DFT results

formula, symmetry, case, theory, result
HgYCsS₃, Cmcm, -, MACE-MPA-0 (machine-learned potential), volume 30.1 Å³ per atom
MoWB, P3m1, "W_{Mo}×, 27-atom supercell, elemental reference states", PET-OMAD-S (machine-learned potential), formation energy 0.09 eV
ZnCd₃Se₂Te₂, Cmm2, -, PBEsol, elastic Debye temperature 184.4 K
tetragonal SrHfO3, I4/mcm, "(100) surface, 5.7 Å film", r2SCAN, ionization energy 5.55 eV